{"formula": "pseudomorphic Ta on V(100)", "xc": "DFT-PBEsol", "remark": "the same calculation in r2SCAN+rVV10 missed its lab check on wetting", "energy change per atom on transferring metal from its unstrained bulk to monolayer 1 (negative when it wets) [eV]": 0.04, "formation energy per atom of monolayer 2 relative to the unstrained bulk metal [eV]": 0.38, "formation energy per atom of monolayer 3 relative to the unstrained bulk metal [eV]": 0.23, "formation energy of the first monolayer per unit area, from the bulk metal and the bare substrate [J m⁻²]": 0.08, "binding energy per atom of the first monolayer relative to free atoms (positive = bound) [eV]": 8.89, "energy of the substrate-capped first monolayer relative to the uncapped overlayer, per film atom [eV]": 0.43}
{"formula": "pseudomorphic Ni overlayer on Zn(0001)", "xc": "RPBE", "remark": "the same calculation in r2SCAN+rVV10 missed its lab check on wetting", "energy change per atom on transferring metal from its unstrained bulk to monolayer 1 (negative when it wets) [eV]": 0.52, "formation energy per atom of monolayer 2 relative to the unstrained bulk metal [eV]": 0.12, "formation energy per atom of monolayer 3 relative to the unstrained bulk metal [eV]": 0.06, "formation energy of the first monolayer per unit area, from the bulk metal and the bare substrate [J m⁻²]": 1.34, "binding energy per atom of the first monolayer relative to free atoms (positive = bound) [eV]": 3.61, "energy of the substrate-capped first monolayer relative to the uncapped overlayer, per film atom [eV]": -0.66}
{"formula": "pseudomorphic Fe overlayer on Pd(110)", "xc": "RPBE", "remark": "the same calculation in r2SCAN+rVV10 missed its lab check on wetting; the program warned about an electronic state; the slab's magnetism may be an artefact", "energy change per atom on transferring metal from its unstrained bulk to monolayer 1 (negative when it wets) [eV]": -0.03, "formation energy of the first monolayer per unit area, from the bulk metal and the bare substrate [J m⁻²]": -0.04, "binding energy per atom of the first monolayer relative to free atoms (positive = bound) [eV]": 4.30}
{"formula": "pseudomorphic Os on Cu(110)", "xc": "RPBE", "remark": "the same calculation in r2SCAN+rVV10 missed its lab check on wetting; a stack has a lower form in a 2×2 cell", "energy change per atom on transferring metal from its unstrained bulk to monolayer 1 (negative when it wets) [eV]": 2.07, "formation energy per atom of monolayer 2 relative to the unstrained bulk metal [eV]": -0.43, "formation energy of the first monolayer per unit area, from the bulk metal and the bare substrate [J m⁻²]": 3.48, "binding energy per atom of the first monolayer relative to free atoms (positive = bound) [eV]": 5.52, "energy of the substrate-capped first monolayer relative to the uncapped overlayer, per film atom [eV]": -0.86}
{"formula": "pseudomorphic Pd on Al(110)", "xc": "RPBE", "remark": "the same calculation in r2SCAN+rVV10 missed its lab check on wetting; this method wrongly makes the bulk metal magnetic", "energy change per atom on transferring metal from its unstrained bulk to monolayer 1 (negative when it wets) [eV]": -1.43, "formation energy per atom of monolayer 2 relative to the unstrained bulk metal [eV]": -0.05, "formation energy per atom of monolayer 3 relative to the unstrained bulk metal [eV]": 0.06, "formation energy of the first monolayer per unit area, from the bulk metal and the bare substrate [J m⁻²]": -1.96}
{"formula": "pseudomorphic Cu on fcc Co(100)", "xc": "DFT-PBEsol", "remark": "the same calculation in r2SCAN+rVV10 missed its lab check on wetting", "energy change per atom on transferring metal from its unstrained bulk to monolayer 1 (negative when it wets) [eV]": -0.24, "formation energy per atom of monolayer 2 relative to the unstrained bulk metal [eV]": 0.01, "formation energy per atom of monolayer 3 relative to the unstrained bulk metal [eV]": 0.00, "formation energy of the first monolayer per unit area, from the bulk metal and the bare substrate [J m⁻²]": -0.64, "binding energy per atom of the first monolayer relative to free atoms (positive = bound) [eV]": 4.32, "energy of the substrate-capped first monolayer relative to the uncapped overlayer, per film atom [eV]": 0.62}
{"formula": "pseudomorphic Fe on Ir(110)", "xc": "DFT-PBEsol", "remark": "the same calculation in r2SCAN+rVV10 missed its lab check on wetting", "energy change per atom on transferring metal from its unstrained bulk to monolayer 1 (negative when it wets) [eV]": -0.50, "formation energy per atom of monolayer 2 relative to the unstrained bulk metal [eV]": 0.39, "formation energy per atom of monolayer 3 relative to the unstrained bulk metal [eV]": 0.01, "formation energy of the first monolayer per unit area, from the bulk metal and the bare substrate [J m⁻²]": -0.77, "binding energy per atom of the first monolayer relative to free atoms (positive = bound) [eV]": 6.15, "energy of the substrate-capped first monolayer relative to the uncapped overlayer, per film atom [eV]": 0.48}
{"formula": "pseudomorphic Pb on monolayer WSe2", "xc": "rev-vdW-DF2", "remark": "the same calculation in r2SCAN+rVV10 missed its lab check on wetting", "energy change per atom on transferring metal from its unstrained bulk to monolayer 1 (negative when it wets) [eV]": 0.47, "formation energy per atom of monolayer 2 relative to the unstrained bulk metal [eV]": -0.06, "formation energy per atom of monolayer 3 relative to the unstrained bulk metal [eV]": 0.14, "formation energy of the first monolayer per unit area, from the bulk metal and the bare substrate [J m⁻²]": 0.79}
{"formula": "pseudomorphic Ti overlayer on Rh(110)", "xc": "RPBE", "remark": "the same calculation in r2SCAN+rVV10 missed its lab check on wetting", "energy change per atom on transferring metal from its unstrained bulk to monolayer 1 (negative when it wets) [eV]": -1.35, "formation energy per atom of monolayer 2 relative to the unstrained bulk metal [eV]": 0.47, "formation energy per atom of monolayer 3 relative to the unstrained bulk metal [eV]": -0.02, "formation energy of the first monolayer per unit area, from the bulk metal and the bare substrate [J m⁻²]": -2.06, "binding energy per atom of the first monolayer relative to free atoms (positive = bound) [eV]": 6.16, "energy of the substrate-capped first monolayer relative to the uncapped overlayer, per film atom [eV]": -0.55}
{"formula": "pseudomorphic Ru overlayer on Pd(110)", "xc": "DFT-PBEsol", "remark": "the same calculation in r2SCAN+rVV10 missed its lab check on wetting", "energy change per atom on transferring metal from its unstrained bulk to monolayer 1 (negative when it wets) [eV]": 1.24, "formation energy per atom of monolayer 2 relative to the unstrained bulk metal [eV]": -0.04, "formation energy per atom of monolayer 3 relative to the unstrained bulk metal [eV]": 0.15, "formation energy of the first monolayer per unit area, from the bulk metal and the bare substrate [J m⁻²]": 1.88, "binding energy per atom of the first monolayer relative to free atoms (positive = bound) [eV]": 6.52, "energy of the substrate-capped first monolayer relative to the uncapped overlayer, per film atom [eV]": -0.61}
{"formula": "pseudomorphic V overlayer on Ir(111)", "xc": "r2SCAN+rVV10", "remark": "this method missed its lab check on wetting", "energy change per atom on transferring metal from its unstrained bulk to monolayer 1 (negative when it wets) [eV]": -0.33, "formation energy per atom of monolayer 2 relative to the unstrained bulk metal [eV]": -0.14, "formation energy per atom of monolayer 3 relative to the unstrained bulk metal [eV]": 0.09, "formation energy of the first monolayer per unit area, from the bulk metal and the bare substrate [J m⁻²]": -0.82, "binding energy per atom of the first monolayer relative to free atoms (positive = bound) [eV]": 5.24, "energy of the substrate-capped first monolayer relative to the uncapped overlayer, per film atom [eV]": -1.14}
{"formula": "pseudomorphic Al on Hf(0001)", "xc": "DFT-PBEsol", "remark": "the same calculation in r2SCAN+rVV10 missed its lab check on wetting", "energy change per atom on transferring metal from its unstrained bulk to monolayer 1 (negative when it wets) [eV]": -0.53, "formation energy per atom of monolayer 2 relative to the unstrained bulk metal [eV]": 0.07, "formation energy per atom of monolayer 3 relative to the unstrained bulk metal [eV]": 0.04, "formation energy of the first monolayer per unit area, from the bulk metal and the bare substrate [J m⁻²]": -0.98, "binding energy per atom of the first monolayer relative to free atoms (positive = bound) [eV]": 4.34, "energy of the substrate-capped first monolayer relative to the uncapped overlayer, per film atom [eV]": 0.29}
{"formula": "pseudomorphic Mo overlayer on Re(0001)", "xc": "RPBE", "remark": "the same calculation in r2SCAN+rVV10 missed its lab check on wetting", "energy change per atom on transferring metal from its unstrained bulk to monolayer 1 (negative when it wets) [eV]": 0.28, "formation energy per atom of monolayer 2 relative to the unstrained bulk metal [eV]": 0.32, "formation energy per atom of monolayer 3 relative to the unstrained bulk metal [eV]": 0.36, "formation energy of the first monolayer per unit area, from the bulk metal and the bare substrate [J m⁻²]": 0.66, "binding energy per atom of the first monolayer relative to free atoms (positive = bound) [eV]": 5.38, "energy of the substrate-capped first monolayer relative to the uncapped overlayer, per film atom [eV]": 0.25}
{"formula": "pseudomorphic W on Pt(110)", "xc": "rev-vdW-DF2", "remark": "the same calculation in r2SCAN+rVV10 missed its lab check on wetting", "energy change per atom on transferring metal from its unstrained bulk to monolayer 1 (negative when it wets) [eV]": 0.36, "formation energy per atom of monolayer 2 relative to the unstrained bulk metal [eV]": 0.48, "formation energy per atom of monolayer 3 relative to the unstrained bulk metal [eV]": 0.29, "formation energy of the first monolayer per unit area, from the bulk metal and the bare substrate [J m⁻²]": 0.53, "binding energy per atom of the first monolayer relative to free atoms (positive = bound) [eV]": 8.37, "energy of the substrate-capped first monolayer relative to the uncapped overlayer, per film atom [eV]": -1.17}
{"formula": "pseudomorphic Ru overlayer on Rh(111)", "xc": "DFT-PBEsol", "remark": "the same calculation in r2SCAN+rVV10 missed its lab check on wetting", "energy change per atom on transferring metal from its unstrained bulk to monolayer 1 (negative when it wets) [eV]": 0.33, "formation energy per atom of monolayer 2 relative to the unstrained bulk metal [eV]": -0.11, "formation energy per atom of monolayer 3 relative to the unstrained bulk metal [eV]": -0.03, "formation energy of the first monolayer per unit area, from the bulk metal and the bare substrate [J m⁻²]": 0.85, "binding energy per atom of the first monolayer relative to free atoms (positive = bound) [eV]": 7.44, "energy of the substrate-capped first monolayer relative to the uncapped overlayer, per film atom [eV]": -0.34}
{"formula": "pseudomorphic Nb on Mo(110)", "xc": "rev-vdW-DF2", "remark": "the same calculation in r2SCAN+rVV10 missed its lab check on wetting", "energy change per atom on transferring metal from its unstrained bulk to monolayer 1 (negative when it wets) [eV]": -0.36, "formation energy per atom of monolayer 2 relative to the unstrained bulk metal [eV]": -0.07, "formation energy per atom of monolayer 3 relative to the unstrained bulk metal [eV]": 0.03, "formation energy of the first monolayer per unit area, from the bulk metal and the bare substrate [J m⁻²]": -0.83, "energy of the substrate-capped first monolayer relative to the uncapped overlayer, per film atom [eV]": 0.15}
{"formula": "pseudomorphic Mo on bare TaC(100)", "xc": "r2SCAN+rVV10", "remark": "this method missed its lab check on wetting", "energy change per atom on transferring metal from its unstrained bulk to monolayer 1 (negative when it wets) [eV]": 1.45, "formation energy per atom of monolayer 2 relative to the unstrained bulk metal [eV]": -0.47, "formation energy per atom of monolayer 3 relative to the unstrained bulk metal [eV]": 0.24, "formation energy of the first monolayer per unit area, from the bulk metal and the bare substrate [J m⁻²]": 2.35, "binding energy per atom of the first monolayer relative to free atoms (positive = bound) [eV]": 4.54}
{"formula": "pseudomorphic Ru overlayer on Cu(100)", "xc": "r2SCAN+rVV10", "remark": "this method missed its lab check on wetting", "energy change per atom on transferring metal from its unstrained bulk to monolayer 1 (negative when it wets) [eV]": 0.99, "formation energy per atom of monolayer 2 relative to the unstrained bulk metal [eV]": 0.48, "formation energy per atom of monolayer 3 relative to the unstrained bulk metal [eV]": 0.34, "formation energy of the first monolayer per unit area, from the bulk metal and the bare substrate [J m⁻²]": 2.51, "binding energy per atom of the first monolayer relative to free atoms (positive = bound) [eV]": 5.68, "energy of the substrate-capped first monolayer relative to the uncapped overlayer, per film atom [eV]": -0.20}
{"formula": "pseudomorphic Co overlayer on Ir(110)", "xc": "RPBE", "remark": "the same calculation in r2SCAN+rVV10 missed its lab check on wetting", "energy change per atom on transferring metal from its unstrained bulk to monolayer 1 (negative when it wets) [eV]": -0.30, "formation energy per atom of monolayer 2 relative to the unstrained bulk metal [eV]": 0.28, "formation energy of the first monolayer per unit area, from the bulk metal and the bare substrate [J m⁻²]": -0.46, "binding energy per atom of the first monolayer relative to free atoms (positive = bound) [eV]": 4.66, "energy of the substrate-capped first monolayer relative to the uncapped overlayer, per film atom [eV]": 0.44}
{"formula": "coherently strained Ti film on bare TiN(100)", "xc": "r2SCAN+rVV10", "remark": "this method missed its lab check on wetting", "energy change per atom on transferring metal from its unstrained bulk to monolayer 1 (negative when it wets) [eV]": 0.08, "formation energy per atom of monolayer 2 relative to the unstrained bulk metal [eV]": -0.20, "formation energy per atom of monolayer 3 relative to the unstrained bulk metal [eV]": 0.12, "formation energy of the first monolayer per unit area, from the bulk metal and the bare substrate [J m⁻²]": 0.15, "binding energy per atom of the first monolayer relative to free atoms (positive = bound) [eV]": 4.79}
{"formula": "pseudomorphic Pt on Al(100)", "xc": "r2SCAN+rVV10", "remark": "this method missed its lab check on wetting", "energy change per atom on transferring metal from its unstrained bulk to monolayer 1 (negative when it wets) [eV]": -1.14, "formation energy per atom of monolayer 2 relative to the unstrained bulk metal [eV]": 0.51, "formation energy per atom of monolayer 3 relative to the unstrained bulk metal [eV]": 0.08, "formation energy of the first monolayer per unit area, from the bulk metal and the bare substrate [J m⁻²]": -2.29, "binding energy per atom of the first monolayer relative to free atoms (positive = bound) [eV]": 7.25, "energy of the substrate-capped first monolayer relative to the uncapped overlayer, per film atom [eV]": -0.44}
{"formula": "pseudomorphic Ni on clean cubic TaN(100)", "xc": "rev-vdW-DF2", "remark": "the same calculation in r2SCAN+rVV10 missed its lab check on wetting; depends on the slab's thickness, as the crystal is unstable; includes a change of the substrate itself; a soft, vacancy-free slab, unlike the real crystal; the slab's layers can slide, which moves energies by 0.2 eV", "energy change per atom on transferring metal from its unstrained bulk to monolayer 1 (negative when it wets) [eV]": 0.61, "formation energy per atom of monolayer 2 relative to the unstrained bulk metal [eV]": -0.04, "formation energy of the first monolayer per unit area, from the bulk metal and the bare substrate [J m⁻²]": 1.01}
{"formula": "pseudomorphic Pt on Nb(100)", "xc": "DFT-PBEsol", "remark": "the same calculation in r2SCAN+rVV10 missed its lab check on wetting", "energy change per atom on transferring metal from its unstrained bulk to monolayer 1 (negative when it wets) [eV]": -1.48, "formation energy per atom of monolayer 2 relative to the unstrained bulk metal [eV]": 0.03, "formation energy per atom of monolayer 3 relative to the unstrained bulk metal [eV]": 0.31, "formation energy of the first monolayer per unit area, from the bulk metal and the bare substrate [J m⁻²]": -2.22, "energy of the substrate-capped first monolayer relative to the uncapped overlayer, per film atom [eV]": 0.82}
{"formula": "pseudomorphic Ti on Hf(0001)", "xc": "rev-vdW-DF2", "remark": "the same calculation in r2SCAN+rVV10 missed its lab check on wetting", "energy change per atom on transferring metal from its unstrained bulk to monolayer 1 (negative when it wets) [eV]": 0.20, "formation energy per atom of monolayer 2 relative to the unstrained bulk metal [eV]": 0.10, "formation energy per atom of monolayer 3 relative to the unstrained bulk metal [eV]": 0.15, "formation energy of the first monolayer per unit area, from the bulk metal and the bare substrate [J m⁻²]": 0.37, "binding energy per atom of the first monolayer relative to free atoms (positive = bound) [eV]": 5.18, "energy of the substrate-capped first monolayer relative to the uncapped overlayer, per film atom [eV]": -0.10}
{"formula": "coherently strained Mo film on bare TiC(100)", "xc": "r2SCAN+rVV10", "remark": "this method missed its lab check on wetting", "energy change per atom on transferring metal from its unstrained bulk to monolayer 1 (negative when it wets) [eV]": 1.35, "formation energy per atom of monolayer 2 relative to the unstrained bulk metal [eV]": -0.13, "formation energy per atom of monolayer 3 relative to the unstrained bulk metal [eV]": 0.35, "formation energy of the first monolayer per unit area, from the bulk metal and the bare substrate [J m⁻²]": 2.31, "binding energy per atom of the first monolayer relative to free atoms (positive = bound) [eV]": 4.64}
{"formula": "pseudomorphic Zn on Ag(100)", "xc": "DFT-PBEsol", "remark": "the same calculation in r2SCAN+rVV10 missed its lab check on wetting", "energy change per atom on transferring metal from its unstrained bulk to monolayer 1 (negative when it wets) [eV]": 0.00, "formation energy per atom of monolayer 2 relative to the unstrained bulk metal [eV]": -0.03, "formation energy per atom of monolayer 3 relative to the unstrained bulk metal [eV]": 0.04, "formation energy of the first monolayer per unit area, from the bulk metal and the bare substrate [J m⁻²]": -0.01, "binding energy per atom of the first monolayer relative to free atoms (positive = bound) [eV]": 1.59, "energy of the substrate-capped first monolayer relative to the uncapped overlayer, per film atom [eV]": -0.18}
{"formula": "pseudomorphic Al overlayer on Ir(110)", "xc": "r2SCAN+rVV10", "remark": "this method missed its lab check on wetting", "energy change per atom on transferring metal from its unstrained bulk to monolayer 1 (negative when it wets) [eV]": -2.33, "formation energy per atom of monolayer 2 relative to the unstrained bulk metal [eV]": -0.21, "formation energy per atom of monolayer 3 relative to the unstrained bulk metal [eV]": -0.27, "formation energy of the first monolayer per unit area, from the bulk metal and the bare substrate [J m⁻²]": -3.59, "binding energy per atom of the first monolayer relative to free atoms (positive = bound) [eV]": 6.07, "energy of the substrate-capped first monolayer relative to the uncapped overlayer, per film atom [eV]": 0.66}
{"formula": "pseudomorphic Cu on clean cubic TaN(100)", "xc": "rev-vdW-DF2", "remark": "the same calculation in r2SCAN+rVV10 missed its lab check on wetting; depends on the slab's thickness, as the crystal is unstable; includes a change of the substrate itself; a soft, vacancy-free slab, unlike the real crystal; the slab's layers can slide, which moves energies by 0.2 eV", "energy change per atom on transferring metal from its unstrained bulk to monolayer 1 (negative when it wets) [eV]": 0.76, "formation energy of the first monolayer per unit area, from the bulk metal and the bare substrate [J m⁻²]": 1.27, "binding energy per atom of the first monolayer relative to free atoms (positive = bound) [eV]": 2.83}
{"formula": "coherently strained Zn film on bare TiN(100)", "xc": "RPBE", "remark": "the same calculation in r2SCAN+rVV10 missed its lab check on wetting", "energy change per atom on transferring metal from its unstrained bulk to monolayer 1 (negative when it wets) [eV]": 0.44, "formation energy of the first monolayer per unit area, from the bulk metal and the bare substrate [J m⁻²]": 0.80, "binding energy per atom of the first monolayer relative to free atoms (positive = bound) [eV]": 0.30}
{"formula": "pseudomorphic Re on Al(100)", "xc": "RPBE", "remark": "the same calculation in r2SCAN+rVV10 missed its lab check on wetting", "energy change per atom on transferring metal from its unstrained bulk to monolayer 1 (negative when it wets) [eV]": 1.50, "formation energy per atom of monolayer 2 relative to the unstrained bulk metal [eV]": -0.44, "formation energy per atom of monolayer 3 relative to the unstrained bulk metal [eV]": 0.31, "formation energy of the first monolayer per unit area, from the bulk metal and the bare substrate [J m⁻²]": 2.92, "binding energy per atom of the first monolayer relative to free atoms (positive = bound) [eV]": 5.54, "energy of the substrate-capped first monolayer relative to the uncapped overlayer, per film atom [eV]": -1.23}
{"formula": "epitaxial Co film lattice-matched in plane to bare W-terminated WC(0001)", "xc": "r2SCAN+rVV10", "remark": "this method missed its lab check on wetting; the reference is hcp Co, though this method puts fcc lower", "energy change per atom on transferring metal from its unstrained bulk to monolayer 1 (negative when it wets) [eV]": 0.03, "formation energy per atom of monolayer 2 relative to the unstrained bulk metal [eV]": 0.23, "formation energy per atom of monolayer 3 relative to the unstrained bulk metal [eV]": 0.47, "formation energy of the first monolayer per unit area, from the bulk metal and the bare substrate [J m⁻²]": 0.08}
{"formula": "pseudomorphic Ir overlayer on Ag(111)", "xc": "DFT-PBEsol", "remark": "the same calculation in r2SCAN+rVV10 missed its lab check on wetting", "energy change per atom on transferring metal from its unstrained bulk to monolayer 1 (negative when it wets) [eV]": 1.42, "formation energy per atom of monolayer 2 relative to the unstrained bulk metal [eV]": 0.14, "formation energy per atom of monolayer 3 relative to the unstrained bulk metal [eV]": 0.13, "formation energy of the first monolayer per unit area, from the bulk metal and the bare substrate [J m⁻²]": 3.19, "binding energy per atom of the first monolayer relative to free atoms (positive = bound) [eV]": 6.96, "energy of the substrate-capped first monolayer relative to the uncapped overlayer, per film atom [eV]": -0.43}